Computed values

ordered Mg<sub>0.75</sub>Cd<sub>0.25</sub>Te in P-43m was studied in PBEsol, with the gap widened to HSE06's, where its high-frequency dielectric constant with the band gap corrected to the HSE06 value equals 5.4 and its static permittivity ε<sub>s</sub> (HSE06-corrected band gap) equals 7.9.
Within r²SCAN+rVV10, monoclinic FeRuTe2Se2 in Pm is found to have a K<sub>0</sub> of 120 GPa.
Within DFT (r2SCAN), Li<sub>3</sub>B<sub>5</sub>O<sub>8</sub>(OH)<sub>2</sub> in P4<sub>1</sub>2<sub>1</sub>2 is found to have a K<sub>0</sub> of 77 GPa.
Within r²SCAN's bands fitted to HSE06's (with spin-orbit coupling), ordered Mg<sub>0.5</sub>Cd<sub>0.5</sub>Sb<sub>2</sub> in C222<sub>1</sub> is found to have a HSE06+SOC band gap of the bands used of 0.37 eV.
Within PBEsol+DMFT at 600 K with no U on the anions, paramagnetic, at long wavelengths, MnPtO<sub>4</sub> in P2/c (double counting: following, bands: pbesol, kelvin: 600, wavelength: 633) is found to have a zero-frequency electronic refractive index n(0) within DMFT of 3.45.
Within DFT (r2SCAN), Cu<sub>2</sub>BeSiS<sub>4</sub> in P-42m is found to have a mass density of 3.66 g/cc and a crystal binding energy relative to isolated atoms of 4.21 eV per atom.
Within Boltzmann equation in r²SCAN+rVV10, CsRbCdSnTe<sub>4</sub> in P-42c is found to have a relative coherence contribution to the lattice thermal conductivity at 300 K (BTE, r2SCAN) of 10.49 %, a max/min LTC anisotropy at 300 K (DFT-r2SCAN + BTE) of 1.85, a 300 K lattice thermal conductivity (LTC) in the lowest-κ direction from r2SCAN Boltzmann transport calculations of 0.69 W/m·K, an average frequency-normalised phonon linewidth at 300 K (Boltzmann transport, r2SCAN) of 2.44 % and a mean phonon thermal conductivity κ<sub>ph</sub> at 300 K calculated using r2SCAN with van der Waals corrections of 0.89 W/m·K.
Within DFT (r2SCAN), a (210) slab of Ta<sub>3</sub>B<sub>2</sub> in P4/mbm is found to have a surface energy of 3.57 J m-2.
Within DFT (r2SCAN), the (211) surface of CuBS2 in P-4m2 is found to have a surface energy of 0.36 J m-2.
CaPt<sub>3</sub>O<sub>6</sub> in C2/m was studied in r²SCAN, quasi-harmonic to first order, where its r²SCAN orientation-averaged coefficient of linear thermal expansion at 300 K equals 6.5 ppm/K, its r2SCAN average linear TEC in the range 300–1000 K equals 7.7 ppm/K, its mode-averaged Grüneisen parameter at 300 K calculated with the r²SCAN functional equals 0.77 and its constant-volume thermal pressure coefficient at 300 K from the r2SCAN functional equals 1.67 MPa/K.
SrCd2As2 in P-3m1 was studied in r²SCAN+rVV10, where its elastic shear modulus equals 33 GPa and its E equals 82 GPa.
Within r²SCANh, Zn3Ti4Mo3O20 in P2/c is found to have an ε<sub>∞</sub> of 5.49, a min ω<sub>opt</sub>(Γ) of 29 cm^-1 and a highest Γ-point phonon frequency including LO–TO splitting of 915 cm^-1.